First-principles data

Ti-Nb-Co-Al compound TiNbCo₄Al₂ (No. 123) by rSCAN → DOS near E_F (about ±0.4 eV) 0.340 states/eV per atom, spin polarisation of the electronic states near the Fermi level 92.97 %, largest local spin magnetic moment μ_spin 0.981 μ_B
In₇As₅Sb₂ (No. 12), substitutional tin on the antimony site, 1 in every 4 substituted by rev-vdW-DF2 → DOS near E_F (about ±0.4 eV) 0.500 states/eV per atom
L12 TiPt3 (Pm-3m), Al substituting for Pt, 1 in 24 by PBEsol → substitution energy E_sub 0.30 eV
Pt-Ag-Bi compound PtAgBi₂ (No. 164), (10-10) slab, 7.7 Å thick by PBEsol → E_surf 0.67 J/m2
zirconium platinum germanide Zr₂PtGe (No. 11), (0 1 0) slab, 7.8 Å thick by vdW-DF3-opt1 (remark: doubtful: it includes the strain energy of another functional's geometry) → E_surf 1.94 J/m2
strontium titanium osmium oxide Sr₂TiOsO₆ (No. 225), neutral strontium vacancy, simulation box of 40 atoms by r2SCAN+D3(BJ) → DOS near E_F (about ±0.4 eV) 0.481 states/eV per atom
vanadium niobium molybdenum telluride V₂NbMoTe₈ (No. 25), neutral interstitial vanadium, simulation box of 24 atoms by r2SCAN+rVV10 (remark: doubtful) → largest displacement of a host atom 0.341 angstrom
MnAuAg (I4mm) by SevenNet-l3i5 (machine-learned potential) → cell volume per atom 17.3 Å³/atom
Ba-Mg-Sn compound Ba₂MgSn₆ (No. 164), (10-10) slab, 12.0 Å thick by r2SCAN+rVV10+SOC (remark: doubtful: it includes the strain energy of another functional's geometry) → E_surf 0.55 J/m2
titanium manganese antimonide TiMnSb (No. 129) by PBEsol → lowest optical-branch frequency at the BZ center (negative for an imaginary mode) 101.2 cm-1
zircon-type LaVO₄, substitutional cerium on the vanadium site, 1 in every 6 substituted by HSE06 (remark: doubtful) → cell spin magnetic moment 0.500 μ_B, largest local spin magnetic moment μ_spin 0.099 μ_B
Sc₂Zr₂Fe₂SiGe₃ (No. 8) by HSE06 → DOS near E_F (about ±0.4 eV) 0.438 states/eV per atom, energy of mixing ΔE_mix (reference states: ScZrFeGe₂ and ScZrFeSi₂, both in space group C2/m) -20.03 meV per atom
mercury zinc sulfide HgZnS₂, slab model of the (11-20) surface, ~8 Å thick, indexed on the ordered crystal's axes, outermost S replaced by Se by PBEsol+D3(BJ) → electron affinity χ 4.32 eV
In-Sn compound In₅Sn₃ (No. 123) by AM05 → DOS near E_F (about ±0.4 eV) 0.473 states/eV per atom
hafnium vanadium tin sulfide HfV₂SnS₈ (No. 6) by r2SCAN → DOS near E_F (about ±0.4 eV) 0.361 states/eV per atom, spin polarisation of the electronic states near the Fermi level 77.57 %, largest local spin magnetic moment μ_spin 1.241 μ_B
zinc aluminum tin nitride Zn₃Al₂Sn₃N₈ (No. 6), substitutional lead on the tin site (site 1 of 3), 1 in every 6 substituted by OFR2 (remark: doubtful: it includes the strain energy of another functional's geometry) → substitution energy E_sub 1.65 eV
Fe-Pd-Ni compound Fe₄PdNi₇ (No. 65) by PBEsol → DOS near E_F (about ±0.4 eV) 1.167 states/eV per atom, spin polarisation of the electronic states near the Fermi level -43.70 %, Γ-point frequency of the computational cell's topmost phonon branch 293.8 cm-1, largest local spin magnetic moment μ_spin 2.673 μ_B, energy of mixing ΔE_mix (reference states: Fe₅Ni₇ and Pd₅Ni₇, both in space group Cmmm) -0.772 meV per atom
V-Mn-Ru compound V₅MnRu₄ (No. 123) by PBEsol → second-order elastic constant C33 378.3 GPa, second-order elastic constant C44 103.1 GPa, Poisson's ratio (Hill) 0.342, longitudinal wave speed c_L in a polycrystal 6.588 km/s, polycrystalline shear wave velocity 3.225 km/s, Debye temperature (elastic) 461.3 K
Ba₆O₅F (No. 12), substitutional nitrogen on the oxygen site (site 3 of 3), 1 in every 15 substituted by PBEsol → DOS near E_F (about ±0.4 eV) 0.150 states/eV per atom
Pt, slab model of the (111) surface, about 9 Å thick, with cobalt in place of the outermost platinum by LDA → net magnetization 1.14 μB/atom
D019 MoCo₃, (0001) slab, 8.1 Å thick by WC → work function φ 4.87 eV
Mn-Rh compound Mn₃Rh (No. 221), (1 1 1) slab, 6.2 Å thick by PBEsol (remark: doubtful) → DOS near E_F (about ±0.2 eV) 1.172 states/eV per atom, spin polarisation of the electronic states near the Fermi level -1.92 %, largest local spin magnetic moment μ_spin 1.891 μ_B
stannite-type Cu₂HgSnTe₄, substitutional cobalt on the mercury site, 1 in every 4 substituted by PBEsol (remark: doubtful: the moment doesn't fit the electron count, so bands are partly filled on this k-mesh) → cell spin magnetic moment 1.5 μ_B, largest local spin magnetic moment μ_spin 1.072 μ_B
Fe-Pd-Ni compound Fe₂PdNi₅ (No. 55) by EAM (force field) → cell volume per atom 11.7 Å³/atom
Ti2Ga (Cmcm), (001) surface, 11.3 Å film by PBEsol → E_surf 2.02 J/m2
GaAl₄As₃Sb₂ (No. 119) by r2SCAN → calculated band gap E_g 1.27 eV
ZnPbTi4N2 (P-6m2), Co substituting for Ti (site 2 of 2), 1 in 16 by r2SCAN+rVV10 → unit-cell parameter a 3.087 angstrom, c 13.44 angstrom, average nearest-neighbor distance at the 3-coordinate dopant site 1.985 angstrom, volumetric strain based on volume per atom -0.229 %
Mo-Pt-Cu compound Mo₃Pt₂Cu₃ (No. 115), substitutional iridium on the platinum site (next to 8 Cu and 4 Mo), 1 in every 8 substituted by BLYP → DOS near E_F (about ±0.4 eV) 0.682 states/eV per atom
Fe-Co compound Fe₂Co₃, slab model of the (0001) surface, slab thickness ca. 8 Å, Miller indices {111} referred to the underlying cubic lattice by PBEsol → work function φ 4.43 eV
cesium gold cadmium oxide Cs₂AuCdO (No. 2) by r2SCAN → unit-cell parameter a 4.890 angstrom, unit-cell parameter b 7.473 angstrom, c 8.960 angstrom
lanthanum ruthenium rhodium germanide La₂Ru₃RhGe₄ (No. 115) by BEEF-vdW → DOS near E_F (about ±0.4 eV) 0.479 states/eV per atom
strontium palladium phosphide SrPdP (No. 194), substitutional sulfur on the phosphorus site, 1 in every 8 substituted by optB88-vdW (remark: doubtful) → DOS near E_F (about ±0.4 eV) 0.509 states/eV per atom